{"compound": "hexagonal Na3P", "space_group": "P63/mmc", "system": "(0001) surface, 8.8 Å film", "method": "PBE", "E_vac − E_CBM [eV]": 2.18}
{"compound": "CdHg2Te3", "system": "film, in (010) orientation,, about 14 Å thick ({110} on the underlying cubic axes), with Se for the outermost Te", "method": "HSE06", "E_vac − E_CBM [eV]": 4.60}
{"compound": "YBiO2Cl2", "system": "nanosheet", "method": "HSE06@PBE", "E_vac − E_CBM [eV]": 2.66}
{"compound": "monoclinic TeSe5(1 0 0) surface", "space_group": "C2, monoclinic", "system": "15.8 Å film", "method": "PBE0@PBE", "E_vac − E_CBM [eV]": 4.71}
{"compound": "monoclinic hafnium(IV) oxide(0 1 0) surface", "system": "10.4 Å film", "method": "HSE06@PBE", "E_vac − E_CBM [eV]": 1.58, "observed": "HfO2 (phase not stated): electron affinity = 2.5 eV"}
{"compound": "InAs (indium monoarsenide)", "system": "film, in (110) orientation,, about 13 Å thick, with Sb for the outermost As", "method": "RPBE", "E_vac − E_CBM [eV]": 4.11}
{"compound": "B2PSb", "space_group": "P3m1", "system": "(11-20) surface, 8.7 Å film", "method": "revPBE", "E_vac − E_CBM [eV]": 4.32}
{"compound": "monoclinic Ga3AlAs2P2(0 1 0) surface", "space_group": "Cm, monoclinic", "system": "5.9 Å film", "method": "optB88-vdW", "E_vac − E_CBM [eV]": 5.05}
{"compound": "GaAl4P5", "space_group": "R3m", "system": "(11-20) surface, 3.9 Å film", "method": "PBEsol", "E_vac − E_CBM [eV]": 3.86}
{"compound": "trigonal Ga2AlPAs2(11-20) surface", "space_group": "P3m1, trigonal", "system": "5.9 Å film", "method": "PBE", "E_vac − E_CBM [eV]": 4.94}
{"compound": "SiGe", "space_group": "P3m1", "system": "(11-20) surface, 7.9 Å film, hydrogen-capped", "method": "RPBE", "E_vac − E_CBM [eV]": 3.16}
{"compound": "zinc blende tin monocarbide(1 1 0) surface", "system": "5.4 Å film, hydrogen-capped", "method": "MS2", "E_vac − E_CBM [eV]": 2.42}
{"compound": "SrMgSeTe", "space_group": "R3m", "system": "(11-20) surface, 4.3 Å film", "method": "AM05", "E_vac − E_CBM [eV]": 2.15}
{"compound": "brookite TiO2", "space_group": "Pbca", "system": "(010) surface, 4.6 Å film", "method": "r2SCAN", "E_vac − E_CBM [eV]": 4.65, "observed": "TiO2 (phase not stated): electron affinity = 4.1 eV"}
{"compound": "orthorhombic ScAlN2(0 1 0) surface", "space_group": "Pmmn, orthorhombic", "system": "8.7 Å film", "method": "LDA", "E_vac − E_CBM [eV]": 3.28}
{"compound": "B2NAs", "space_group": "Cm", "system": "(010) surface, 5.6 Å film", "method": "PBE", "E_vac − E_CBM [eV]": 4.25}